Task: estimate the r²SCAN result for CaYO2Cl(010) surface [#12] (7.9 Å film).
Answer: electron affinity 1.26 eV

Q: What does PET-OMat-S (machine-learned potential) give for InGa3Sc2N6 [R3]?
A: The volume is 13.5 Å³ per atom.